Calculated properties

Ru(0001) surface under thermal ALD of Ru with RuF5, CH3CH2I and H2 supplied in turn, doses: 10 Pa for 2 s then 100 Pa for 10 s then 100 Pa for 10 s, with 5 s purges by a mean-field microkinetic model on r2SCAN+rVV10//rev-vdW-DF2 (worse than guessing on published processes) (remark: this model missed its lab check; no growth of Ru; that may be false, as this functional puts deposition too far uphill; a gap in growth may be false, as a full layer can jam in the model) -> net Ru growth per cycle (300 °C) 0.039 atoms/nm²
Si–O bond scission in aqueous Si(OH)$_{2}$F-OSiH$_{3}$, a molecular model of SiO$_{2}$, by H2O with the aid of H$_{2}$SO$_{4}$, microsolvated by 3 additional H2O, c(preassociated etchant) = 1 mol/L, associative path by ωB97M-V/C-PCM//B3LYP-D4 (remark: this method missed its lab check) -> Gibbs energy of the fourth transition state relative to the separated reactants (Si-O breaks, 25 °C) 62.9 kJ/mol, Gibbs energy of the product complex relative to the separated reactants (25 °C) 31.2 kJ/mol
the fcc Rh(111) / 3.6 B atoms per nm² / fcc Rh(111) junction, listed from the bottom up, close-packed rows parallel, the two leads aligned by r²SCAN (remark: this method missed its lab check; an idealized interface; it has moments that may be an artifact) -> work of separation (at the weakest cut) 4.34 J/m²
Al$_{3}$YN$_{4}$ in Cm, iron incorporated on the yttrium sublattice (FeY), ordered phase of the alloy by r2SCAN with HSE06 band edges (remark: less sure for a partly filled d or f shell; the host's gap may be too narrow; this method missed its lab check) -> transition level above valence band (+2/+1) 0.48 eV, transition level below conduction band (+2/+1) 3.23 eV, transition level above valence band (+1/0) 1.12 eV, transition level below conduction band (+1/0) 2.59 eV, transition level above valence band (0/-1) 3.23 eV, transition level below conduction band (0/-1) 0.48 eV
tricarbonyl(2,3-dimethylbutadiene)ruthenium adsorbed on β-Si3N4(0001) with 6.0 NH2 and 6.0 NH per nm², molecularly adsorbed at 0.67 per nm² by r2SCAN+rVV10 -> shortest hydrogen bond (N-H···O, from the surface's H to the acceptor) 2.26 Å
polar orthorhombic (Pca21) HfO2 with Nb on 3.12% of the cation sites and N on 1.56% of the anion sites, stress-free, one quasi-random Hf31NbO63N cell, uniform polarization reversal with the polar and spacer layers swapping roles by r²SCAN (remark: the same calculation in r2SCAN+rVV10 missed its lab check; another path to the same state is lower; real films switch at far lower fields) -> intrinsic coercive field from the path's steepest slope (forward) 18.7 MV/cm, intrinsic coercive field from the path's steepest slope (backward) 17.9 MV/cm
hydroxylated monoclinic ZrO2(-111), with 4.5 bridging OH per nm², reaction Hf(MeCp)2Me(OMe) → Hf(MeCp)2(OMe)* + Me* (Hf(MeCp)2Me(OMe) = methoxo(methyl)bis(methylcyclopentadienyl)hafnium), 1.33 nm² cell, gas at 10 Pa by transition-state theory on optB88-vdW//r2SCAN+rVV10 (remark: r2SCAN+rVV10 missed its lab check on sticking probabilities; includes a rearrangement of the surface; the product can fall back, so it assumes a further step that takes 1 s; with estimated vibrations) -> log10 of the net rate per site in s⁻¹, ignoring competing reactions (150 °C) -0.4, log10 of the net rate per site in s⁻¹, ignoring competing reactions (250 °C) -3.3, log10 of the net rate per site in s⁻¹, ignoring competing reactions (350 °C) -5.5, log10 of the net rate per site in s⁻¹, ignoring competing reactions (450 °C) -7.1
Si_i in amorphous W$_{2}$N, optimized from starting points in the largest free-volume pockets, avg. over sites by PBEsol on r2SCAN geometries (remark: the same calculation in r2SCAN missed its lab check; a learned potential made the glass; the glass settled further at some sites; single hops understate the barrier to diffusion) -> barrier of the easiest single hop 1.19 eV, solution energy at the easiest hop's saddle (against bulk Si) 1.14 eV
Mo (molybdenum) in Im$\bar{3}$m, phosphorus hopping between interstitial positions by RPBE on rescaled r2SCAN geometries (remark: not checked against measurements; the barrier differs much at the rougher settings that chose the path) -> migration barrier for diffusion in three dimensions (without zero-point energy) 0.27 eV, migration barrier for diffusion in three dimensions (with zero-point energy from r2SCAN) 0.25 eV
OsLaSi$_{3}$ in I4mm, r²SCAN geometry by r2SCAN + Boltzmann transport with a constant mean free path (remark: this method missed its lab check) -> apparent carrier density from the size of the mean Hall coefficient at 295 K 4.56 ×10²² cm⁻³, Hall mobility at 295 K per nm of mean free path 0.778 cm²/(V s)
gas-phase dissociation SiMe2(SiMe3) → SiMe(SiMe3) + CH3 by ωB97M-V//ωB97X-D3(BJ) (remark: not checked against measurements) -> bond dissociation energy at 0 K 2.84 eV
In-Ga-Zn oxide (amorphous, 1:3:2 metal atomic ratio), O atom (neighbours Ga at 1.89 Å (which has 4 O), Ga at 2.08 Å (5 O), Zn at 2.09 Å (4 O), Zn at 2.12 Å (5 O)), non-defective cell, melt-quench realization 3 by r²SCAN (remark: not checked against measurements; a learned potential made the glass) -> initial-state O 1s binding-energy shift (relative to its element's mean in the defect-free film) 0.18 eV
AlMe3 adsorbed on hydroxylated α-Al2O3(0001), with 5.1 terminal OH and 5.1 bridging OH per nm², coverage 0.73 per nm², intact by r2SCAN+rVV10 (remark: not checked against measurements) -> adsorption energy (against half a free Al2Me6 molecule) -0.91 eV
formation of Ta(HI)N* from Ta(NH)I* on the N-terminated (10$\bar{1}$1) facet of ε-phase TaN by rev-vdW-DF2 (remark: this method puts whole depositions too far uphill) -> reaction energy (each species adsorbed separately) 2.09 eV
Cu (copper) in Fm$\bar{3}$m, decohesion at a (111) layer of manganese atoms substituting for copper, Mn coverage 4.52 atoms nm⁻² or 1 per 4 primitive 1×1 cells, no net cell charge, cleavage through a 2.06 Å interlayer gap by PBEsol on rescaled r2SCAN geometries (remark: the same calculation in r2SCAN missed its lab check) -> change in the relaxed work of separation per Mn atom (its segregation energy from the crystal to the new surface, negative if it embrittles) -0.02 eV, relative change in the relaxed work of separation (from the pure crystal's) -0.5 %
wurtzite ZnO, (0001) film at 0% biaxial strain, single domain by r2SCAN+rVV10 -> clamped-ion piezoelectric constant e33 -0.69 C/m², internal-strain part of the piezoelectric constant e33 2.01 C/m², clamped-ion elastic constant C33 313 GPa
layered hexagonal (held flat) Al0.67Sc0.33N with La on 4.17% of the cation sites, stress-free, one quasi-random Al30Sc16La2N48 cell by r²SCAN (remark: not checked against measurements) -> lattice constant a 3.470 Å, lattice constant c 4.384 Å
the transition state of the gas-phase reaction MoO2Br2 + Si(NH2)(OSiH3)3 → MoO2(NH2)Br + SiBr(OSiH3)3, singlet path; second reactant: a molecular model of an amino group on oxide; surface modeled: silicon oxynitride by ωB97X-D3(BJ) (remark: another of the model's groups binds in the highest saddle, which may lie too low) -> Si-Br distance (forming bond) 2.46 Å, Si-Br Mayer bond order (forming bond) 0.68
reduced-density amorphous InGaZnO$_{4}$ (ρ = 5.24 g cm⁻³), O atom (bonded to 1 Ga and 2 Zn; 3.74 Å from the defect) at interstitial H (charge -1; as H on metal; nearest metals Zn at 1.7 Å, Zn at 1.8 Å, Zn at 3.5 Å, Ga at 3.6 Å and In at 3.7 Å) by HSE06 on r2SCAN geometries (remark: such values missed their lab check; a learned potential made the glass; usually not the lowest form at this charge; includes a lasting rearrangement of the glass) -> quadrupole coupling C_Q of ¹⁷O 4.61 MHz
WO$_{2}$ + Cl⁻ channel of DEA to gaseous WO$_{2}$Cl by ωB97M-V//ωB97X-D3(BJ) (remark: not checked against measurements; spin-contaminated) -> thermochemical threshold energy at 0 K 1.26 eV
O vacancy occupied by a single H atom in amorphous In-Ga-Zn-O (In:Ga:Zn = 4:2:3), E$_{F}$ = CBM, chemical-potential references ½O$_{2}$, ½H$_{2}$ by HSE (remark: a learned potential made the glass; not checked against measurements; some of its traps are shallow in r2SCAN, and may ionise in a larger cell) -> standard deviation over sites of the formation energy (charge -1) 0.47 eV
HfF$_{4}$ surface with (100) orientation, ligand transfer F* + Al(CH3)3 → CH3* + AlF(CH3)2, which hands CH3 to a top Hf atom (originally bonded to 6 F), lateral cell area of 1.52 nm² by transition-state theory on r2SCAN+rVV10 (remark: this method missed its lab check on barriers; a higher saddle may lie on the way; the products lie above the transition state) -> log10 of the rate constant of crossing the barrier in s⁻¹ (from the adsorbed state, 150 °C) 10.8, log10 of the rate constant of crossing the barrier in s⁻¹ (from the adsorbed state, 250 °C) 11.2, log10 of the rate constant of crossing the barrier in s⁻¹ (from the adsorbed state, 350 °C) 11.4
the reaction cyclo[CH2CH2CH2CH2CH2CH2]* → cyclo[CH2CH2CH2CH2CH2CH]* + H* on Si-terminated Mo3Si(110) by RPBE//rev-vdW-DF2 (remark: the barrier may be too low, as DFT didn't follow the whole path; the reactant is unbound in this method, so this means little) -> activation barrier from the adsorbed reactant 1.59 eV
ScRu3C in Pm-3m by LAK (remark: not checked against measurements) -> ballistic conductance per area (across the (001) plane) 0.566 ×10¹⁵ S/m², ballistic conductance per area (across the (110) plane) 0.512 ×10¹⁵ S/m², ballistic conductance per area (across the (111) plane) 0.515 ×10¹⁵ S/m², ballistic conductance per area (mean over all planes) 0.530 ×10¹⁵ S/m²
H_i defect in amorphous In-Zn oxide, cation ratio In:Zn = 2:1, q = +1, H attached to an O that binds Zn at 2.06 Å, In at 2.23 Å and In at 2.31 Å, with the second-nearest O 1.85 Å from H by r²SCAN (remark: a learned potential made the glass; this method's wavenumbers just missed their lab check) -> harmonic O-H stretch wavenumber 3418 cm-1, O-H bond length 0.980 Å, Bader charge of H 0.61 e
adsorbate-free Pt(111), reaction Ru(dmbd)(CO)3 → C9H9O3Ru* + H* (dissociative adsorption; dmbd = 2,3-dimethylbutadiene), 1.07 nm² slab cell by r2SCAN+rVV10 (remark: this method missed its lab check on barriers; a higher saddle may lie on the way; its electronic state is in doubt) -> activation barrier (from the adsorbed state) 1.17 eV, transition-state energy (relative to the separated reactants) -1.77 eV, reverse barrier 1.05 eV, overall barrier (largest rise from any state to a later one) 1.17 eV
Mg/Ta co-substituted wurtzite AlN with cation-site fractions of 33.3% Mg and 16.7% Ta, zero stress, one Al$_{24}$Mg$_{16}$Ta$_{8}$N$_{48}$ SQS supercell, coherent switching path through the planar layered-hexagonal structure by r²SCAN (remark: not checked against measurements) -> switching barrier 26.1 meV per formula unit, energy of the reversed state relative to the start, with the dopants left in place -15.4 meV per formula unit, spontaneous polarization (half the charge switched along c) 112.1 μC/cm²
a 4-layer stack of MoSe2 in AbA BaB AcA CaC stacking, sites lettered from the bottom, anions in capitals by rev-vdW-DF2 (remark: not checked against measurements) -> lattice constant (fixed at the lone layer's) 3.294 Å, interlayer binding energy (per interface) 22.86 meV/Å², electrostatic potential step (vacuum above minus below) -54.7 mV, out-of-plane 2D polarization (positive upward) -0.484 pC/m
vacancy-compensated N-doped tetragonal ZrO$_{2}$ (P42/nmc), with N on 6.25% of anion sites and vacancies on 3.12% of O sites, Zr$_{32}$O$_{58}$N$_{4}$ cell at its equilibrium lattice parameters by GGA-PBEsol (remark: the same calculation in r2SCAN+rVV10 missed its lab check) -> mean static permittivity (at fixed strain) 46.0, lowest principal static permittivity (at fixed strain) 23.1, middle principal static permittivity (at fixed strain) 52.3, highest principal static permittivity (at fixed strain) 62.5
Ru(EtCp)2 adsorbed on TiN(111), with a full layer of O in the places of the next N, and H on one O in three, coverage 0.62 per nm², intact by rev-vdW-DF2 (remark: not checked against measurements; an idealized termination) -> adsorption energy (negative if bound) -1.02 eV
a-Ta$_{2}$O$_{5}$ with an OH site density of 4.7 sites/nm², reaction O-H* + HfCpCl3 → O-HfCl3* + CpH (HfCpCl3 = trichloro(cyclopentadienyl)hafnium), lateral cell area: 1.27 nm² by HSE06-D3(BJ)//r2SCAN+rVV10 (remark: not checked against measurements; one patch of a glass that a learned potential made; other bonds change too; the slab has a lower form) -> reaction energy (from the separated reactants to the adsorbed products) -1.30 eV, reaction energy (from the separated reactants to the separated products) -0.76 eV, desorption energy of the gaseous product 0.54 eV
single Cl atom on a freestanding h-BN monolayer with one B vacancy, in the landing configuration by r2SCAN+rVV10 -> distance from the sheet's mid-plane 1.85 Å, Bader charge of Cl 0.05 e, magnetic moment in the PAW sphere of Cl 0.00 μB, shortest distance from the guest Cl to the sheet's N 1.71 Å, largest displacement of an atom of the sheet 0.84 Å, net spin moment 0.00 μB